Computed values

compound & system & theory & remark & result \\
\hline
the aqueous reaction SiHF2(SiH3) + H2O → SiF2(OH)(SiH3) + H2 & undissociated molecules at 1 mol/L in pure water, no explicit solvent & LC-ωPBE-D3(BJ)/SMD//B3LYP-D4 & checked against only a few measurements & reaction Gibbs energy Δ$_r$G at 25 °C -93.2 kJ/mol \\
aqueous process that converts H$_2$O$_2$ + Zn(OH)(OZn(OH)(H$_2$O)$_2$)(H$_2$O)$_2$ to Zn(OH)(OOH)(H$_2$O)$_2$ + Zn(OH)$_2$(H$_2$O)$_2$ & undissociated species, c = 1 mol/L, pure H2O as implicit solvent only & r2SCAN-D4/SMD//B3LYP-D4 & checked against only a few measurements & reaction Gibbs energy Δ$_r$G at 25 °C 62.8 kJ/mol \\
the aqueous reaction CH3C(O)OOH + SiH(SiH3)2(SiH2OH) → CH3COOH + SiH(SiH3)2(OSiH2OH) & undissociated molecules at 1 mol/L in pure water, no explicit solvent & LC-ωPBE-D3(BJ)/SMD//B3LYP-D4 & checked against only a few measurements & reaction Gibbs energy Δ$_r$G at 25 °C -504.2 kJ/mol \\
the aqueous reaction Si(OH)2(CH3)(OSi(OH)3) + H3PO4 → Si(OH)2(CH3)(OP(O)(OH)2) + Si(OH)4 & undissociated molecules at 1 mol/L in pure water, no explicit solvent & ωB97M-V/SMD//B3LYP-D4 & checked against only a few measurements & reaction Gibbs energy Δ$_r$G at 25 °C 4.6 kJ/mol; change in electronic energy on reaction 4.4 kJ/mol \\
aqueous reaction HF + C3H12O2Si3 (SMILES O[Si]1(O)C[SiH2]C[SiH2]C1) → SiF(OH)2(CH2SiH2CH2SiH2CH3) & undissociated species, c = 1 mol/L, pure H2O as implicit solvent only & LC-ωPBE-D3(BJ)/SMD//B3LYP-D4 & checked against only a few measurements; the continuum hydrates HF too weakly & reaction Gibbs energy Δ$_r$G at 25 °C -101.5 kJ/mol \\
aqueous reaction H3PO4 + Si(OH)2(NHSiH3)(OP(O)(OH)2) → SiH3(NH2) + Si(OH)2(OP(O)(OH)2)2 & undissociated species, c = 1 mol/L, pure H2O as implicit solvent only & PBE0-D3(BJ)/SMD//B3LYP-D4 & checked against only a few measurements & reaction Gibbs energy Δ$_r$G at 25 °C -44.7 kJ/mol \\
aqueous reaction CH3C(O)OOH + H8OSi4 (SMILES O[SiH]1[SiH2][SiH2][SiH2]1) → CH3COOH + H8O2Si4 (SMILES O[SiH]1O[SiH2][SiH2][SiH2]1) & undissociated species, c = 1 mol/L, pure H2O as implicit solvent only & DLPNO-CCSD(T)/CBS//B3LYP-D4 plus ωB97M-V/SMD solvation & checked against only a few measurements & reaction Gibbs energy Δ$_r$G at 25 °C -558.7 kJ/mol \\
transformation of Si(NH$_2$)(OSiH$_3$)$_3$ + H$_3$PO$_4$ into Si(NH$_2$)(OSiH$_3$)$_2$(OP(O)(OH)$_2$) + SiH$_3$(OH) with H2O as the solvent & undissociated species, c = 1 mol/L, pure H2O as implicit solvent only & r2SCAN-D4/SMD//B3LYP-D4 & checked against only a few measurements & reaction Gibbs energy Δ$_r$G at 25 °C -4.6 kJ/mol \\
the aqueous reaction HF + Ti(OH)3(OTiF(OH)2) → TiF2(OH)2 + Ti(OH)4 & undissociated molecules at 1 mol/L in pure water, no explicit solvent & ωB97M-V/SMD//B3LYP-D4 & checked against only a few measurements; the continuum hydrates HF too weakly & reaction Gibbs energy Δ$_r$G at 25 °C -34.2 kJ/mol; change in electronic energy on reaction -10.6 kJ/mol \\
the aqueous reaction H2O2 + Si(OH)2(SiH3)2 → H2O + Si(OH)2(SiH3)(OSiH3) & undissociated molecules at 1 mol/L in pure water, no explicit solvent & r2SCAN-D4/SMD//B3LYP-D4 & checked against only a few measurements & reaction Gibbs energy Δ$_r$G at 25 °C -534.9 kJ/mol \\
aqueous reaction HF + Si(OH)3(OSi(OH)2(NHSiH3)) → SiH3(NH2) + Si(OH)3(OSiF(OH)2) & undissociated species, c = 1 mol/L, pure H2O as implicit solvent only & ωB97M-V/C-PCM//B3LYP-D4 & checked against only a few measurements & reaction Gibbs energy Δ$_r$G at 25 °C -72.2 kJ/mol \\
reaction H$_2$O + Ge(SiH$_3$)(OSiH$_3$)$_3$ → Ge(OH)(OSiH$_3$)$_3$ + SiH$_4$ in aqueous solution & undissociated species, c = 1 mol/L, pure H2O as implicit solvent only & DLPNO-CCSD(T)/CBS//B3LYP-D4 plus ωB97M-V/SMD solvation & checked against only a few measurements & reaction Gibbs energy Δ$_r$G at 25 °C -18.7 kJ/mol \\